DFT results

We ran DFT-PBEsol on C-site Cu (CuC) in β-silicon carbide (+2 charge state with 1 unpaired e⁻) (remark: rough, as its electronic state depends on the k-points; sensitive to a small gap between the defect's levels) and found that its stretching force constant between Cu and Si (the 3 nearest Si) is 9.0 eV/Å² and its stretching force constant between Cu and Si (the 4th nearest Si) is 8.5 eV/Å².